Computed values

We ran hybrid DFT (HSE06) on the (001) surface of SrTcO3 (space group C2/m) (12.3 Å film) and found that its vacuum work function is 3.8 eV.

We ran r²SCAN+D4 on the (101) surface of Bi1 F4 Li1 (space group I4₁/a, no. 88) (9.6 Å thick film) and found that its calculated minimum vertical band gap is 5.561 eV.

When HfTiSnSe2S4 (space group Cm) is calculated with r²SCAN+D3(BJ), the E_form is -1.2 eV atom⁻¹.

We ran hybrid DFT (HSE06) on the (101̄0) surface of Sb2 Zn1 Zr6 (space group P6̄2m, no. 189) (13.2 Å thick film) and found that its electronic density of states near the Fermi level (within about 0.2 eV) is 0.658 states/eV per atom.

We ran DFT (r2SCAN) on Ti2Pt2AlSb (space group I-42d) and found that its median photon energy of the optical transitions is 2.760 eV.

We ran HLE17 on a (001) film of Cd1 Na1 O2 Rb1 (around 7 Å in thickness, indices relative to the ordered structure's axes) and found that its E_vac − E_VBM is 4.6 eV.

When MgSbAs (space group Cmc21) is calculated with PET-OMAD-S (machine-learned potential), the mean atomic volume is 24 Å³ per atom.

We ran DFT-PBEsol on the (111) surface of Sn1 Zr3 (space group Pm3̄m, no. 221) (10.2 Å thick film) and found that its E_surf is 1.5 J/m².

When the (112̄0) surface of La2 Pt1 Se1 (space group P6₃/mmc, no. 194) (6.2 Å thick film) is calculated with DFT (r2SCAN), the E_vac − E_CBM is 2.7 eV.

When Mg3 S5 Se2 Zn4 (space group R3m, no. 160) is calculated with hybrid DFT (HSE06), the calculated widest DOS gap near the Fermi level E_F is 3.000 eV and the calculated energy separation between the highest filled and lowest empty states is 3.000 eV.

We ran PET-MAD-S 1.6+D3(BJ) (machine-learned potential) on the (112̄0) surface of B1 Ga3 In1 P5 (space group R3m, no. 160) (3.8 Å thick film) and found that its E_surf is 0.6 J/m².

When the (110) surface of Fr2 Se3 (space group Cmc2₁, no. 36) (19.5 Å thick film) is calculated with DFT (r2SCAN), the E_vac − E_VBM is 3.8 eV.

We ran DFT-PBEsol on Cs2I3BrF2 (space group I4mm) and found that its E_form is -1.5 eV atom⁻¹.

We ran DFT-PBEsol on Al1 Fe2 Zn1 (space group I4̄m2, no. 119) and found that its C33 is 144.2 GPa, its C44 is 83.70 GPa and its largest local spin magnetic moment μ_spin is 2.181 μ_B.

When an In-for-Mo substitution in lacunar spinel Mo₄AlS₈ (space group F4̄3m, no. 216) (on 1 of 8 sublattice sites) is calculated with hybrid DFT (HSE06), the net spin magnetization integrated over the cell is 0.997 μ_B and the largest local spin magnetic moment μ_spin is 0.225 μ_B.

When Co2NiCu3 (space group P3m1) is calculated with DFT (r2SCAN), the E_form is 0.1 eV atom⁻¹.

We ran optB86b-vdW on a sheet of AcFBrI (space group R3m) (2 layers) (remark: doubtful) and found that its E_vac − E_CBM is 3.2 eV.

When the (100) surface of Be1 S4 Zn3 (space group I4̄2m, no. 121) (13.1 Å thick film) is calculated with DFT (LDA) (remark: doubtful: it includes the strain energy of another functional's geometry), the E_surf is 1.7 J/m².

We ran DFT (r2SCAN) on ordered Cd₀.₂₅Zn₀.₇₅O (space group I4̄2m, no. 121) and found that its mean atomic volume is 13 Å³ per atom.

When the (110) surface of TiV2Mo (space group Fm-3m) (8.6 Å film) is calculated with v2-sregTM, the vacuum work function is 4.6 eV.

We ran DFT (r2SCAN) on O substituting for N (site 1 of 6) in Sc4InAlN6 (space group P3m1) (1 in 24) and found that its unit cell dimension a is 3.157 Å, its c-axis lattice parameter is 15.36 Å, its average distance from the dopant site to its 6 nearest neighbors is 2.274 Å and its change in cell volume per atom is -0.212 %.

When a Sn-for-Ga substitution (site 2 of 4) in ordered Ga₀.₅Al₀.₅As₀.₆₂₅Sb₀.₃₇₅ (space group P3m1, no. 156) (on 1 of 12 sublattice sites) is calculated with vdW-DF-cx (remark: doubtful: it includes the strain energy of another functional's geometry), the substitution energy E_sub is 1.0 eV.

We ran HISS on the (101̄0) surface of B6 Nb2 Y1 (space group P6/mmm, no. 191) (18.8 Å thick film) and found that its calculated band gap E_g is 0.0 eV.

When CrMnIrSi (space group F-43m) is calculated with hybrid DFT (HSE06) (remark: doubtful), the net magnetization is 0.5 μB/atom.

When the (100) surface of Cl1 La1 Se1 (space group Pnma, no. 62) (15.0 Å thick film) is calculated with hybrid DFT (HSE06), the calculated band gap E_g is 2.0 eV.

We ran HSE12s on a (001) film of Sc2 Y3 (t_film ≈ 8 Å, surface ∥ parent {11-21}_hex, La replacing the outermost Sc) and found that its vacuum work function is 2.8 eV.

We ran MVS on ZrTi5C6 (space group C2/m) and found that its electronic density of states near the Fermi level (within about 0.4 eV) is 0.135 states/eV per atom.

We ran PET-OMAD-S (machine-learned potential) on Ge4 Mo1 Ru3 (space group R3, no. 146) and found that its incompressibility is 181 GPa.

We ran PET-OMat-S (machine-learned potential) on a neutral C vacancy defect in C1 Fe1 In1 Ni2 (space group P4/mmm, no. 123) (30 atoms per supercell, pure elements as reference) (remark: not the ground state) and found that its defect formation energy is 0.2 eV.

We ran PBEsol+D3(BJ) on a neutral Cu interstitial defect in Ga1 N1 (space group P4₂/mnm, no. 136) (supercell of 32 atoms) and found that its calculated widest DOS gap near the Fermi level E_F is 1.443 eV and its calculated energy separation between the highest filled and lowest empty states is 0.000 eV. Experiment gives undoped Ga1 N1 (P63mc) a band gap of 3.45 eV (298 K, direct).

When the (100) surface of Co1 Ge2 Nb1 (space group P4/nmm, no. 129) (5.5 Å thick film) is calculated with DFT-PBEsol, the E_surf is 2.1 J/m².

When Y substituting for Nb in A15 Nb3Sn (space group Pm-3n) (1 in 24) is calculated with DFT-PBEsol, the electronic density of states near the Fermi level (within about 0.4 eV) is 1.129 states/eV per atom.